RPBE on rescaled r2SCAN geometries predicts that an interstitial boron atom in iridium (Ir) (space group Fm-3m, #225) (lowest-energy site, B coordinated by 6 Ir, relative to α-rhombohedral B) (remark: the same calculation in r2SCAN missed its lab check on heats of solution) has a solution energy without ZPE correction of 0.79 eV.

r2SCAN gives a manganese dopant on a scandium site in scandium trialuminide (Al$_{3}$Sc) (space group Pm-3m, #221) (remark: not checked against measurements) a dissolution energy of Mn with elemental bulk Mn and Sc as reference states of 1.75 eV.

r2SCAN predicts that an interstitial oxygen atom in titanium monosilicide (TiSi) (space group Pnma, #62) (ground-state configuration, O adjacent to 1 Si and 3 Ti, O$_{2}$ gas as the O reservoir) (remark: not checked against measurements) has a solution energy without ZPE correction of -1.31 eV and an E$_{sol}$ (with ZPE) of -1.27 eV.

RPBE on r2SCAN geometries predicts that a tantalum dopant on a titanium site in dititanium nitride (Ti$_{2}$N) (space group P4$_{2}$/mnm, #136) (rich limits from the elemental reference phases or the onset of spontaneous vacancy formation, neglecting secondary compound phases) (remark: not checked against measurements) has a Ta impurity formation energy in the Ti-rich limit, referenced to bulk Ta of 0.64 eV and a Ta impurity formation energy in the N-rich limit, referenced to bulk Ta of -1.14 eV.

optB86b-vdW on r2SCAN geometries predicts that a magnesium dopant on a nickel site in nickel monosilicide (NiSi) (space group Pnma, #62) (remark: not checked against measurements) has a dissolution energy of Mg with elemental bulk Mg and Ni as reference states of 2.64 eV.

PBEsol on r2SCAN geometries predicts that a molybdenum dopant on a silicon site in titanium disilicide (TiSi$_{2}$) (space group Fddd, #70) (rich limits from the elemental reference phases or the onset of spontaneous vacancy formation, neglecting secondary compound phases) (remark: not checked against measurements) has a Mo impurity formation energy in the Ti-rich limit, referenced to bulk Mo of 0.90 eV and a Mo impurity formation energy in the Si-rich limit, referenced to bulk Mo of 1.91 eV.

PBEsol on rescaled r2SCAN geometries gives an interstitial fluorine atom in niobium trialuminide (NbAl$_{3}$) (space group I4/mmm, #139) (energetically preferred site, F with 2 Al and 1 Nb neighbors, HF as the F source, H$_{2}$ released) (remark: not checked against measurements) a solution energy without ZPE correction of 2.26 eV and an E$_{sol}$ incl. r2SCAN ZPE of 2.21 eV.

r2SCAN gives an extra Al atom in fluorosilicate glass (SiOF) with 7% F (charge state q = +2, electron chemical potential at midgap, average over the cells' most stable sites) (remark: not checked against measurements; the glass is a bond-switching model) a formation energy with μ_Al = E(bulk Al) of 3.18 eV and a solution energy (atomic Al reference) of -0.40 eV.

r2SCAN gives the V_Al–H complex in vanadium aluminum carbide (V$_{2}$AlC) (space group P6$_{3}$/mmc, #194) (H coordinated by 3 V, vacancy formation energy included, H referenced to H$_{2}$ gas and removed Al to elemental Al) (remark: not checked against measurements) a solution energy without ZPE correction of 2.22 eV and an E$_{sol}$ (with ZPE) of 2.29 eV.

DD-PBE0 on r2SCAN geometries gives Bi_i in amorphous Si$_{3}$N$_{4}$ (charge state q = 0, lowest-energy site per supercell, averaged over supercells) (remark: not checked against measurements; a learned potential made the glass; the guest binds to a flaw of the glass in some cells; charge or spin leaves the guest in some cells) a solution energy (atomic Bi reference) of 1.70 eV.

r2SCAN gives an extra magnesium atom in a bond-switched, ordinary-density glassy SiO$_{2}$ model (charge state q = +2, electron chemical potential at midgap, average over the cells' most stable sites) (remark: not checked against measurements; the glass is a bond-switching model) a formation energy with μ_Mg = E(bulk Mg) of -0.05 eV and a solution energy (atomic Mg reference) of -1.76 eV.

r2SCAN+rVV10 predicts that one NH3 molecule in amorphous SiO2 of low density (at one cell's lowest site, centred 2.45 Å from the nearest atom of the undisturbed glass, closest contact N to Si 2.00 Å) (remark: not checked against measurements; the glass is a bond-switching model) has an incorporation energy relative to the isolated gas species (negative if bound) of -1.00 eV and a ZPE correction to E$_{sol}$ of 0.16 eV.